## stannite Cu2ZnGeSe4 (I-42m), +2% biaxial strain in the (001) plane, other dimensions held
r²SCAN results
remark: without LO-TO splitting
highest-frequency Γ mode without LO–TO splitting: 250 1/cm

## CaAg2In (P4/mmm)
GAM results
volume per atom: 24.5 Å3/atom